DFT results

When Li4Pu3S8 (R-3m) is calculated with r2SCAN, the magnetisation is 0.41 T.
When CsKF3 (P2_1/m) is calculated with r2SCAN, the magnetisation is 0.11 T.
We ran r²SCAN+rVV10 on Rb4UPu3S8 (R-3m) and found that its magnetisation is 0.46 T.
When K4Pu3TiS8 (R-3m) is calculated with r²SCAN+rVV10, the magnetisation is 0.46 T.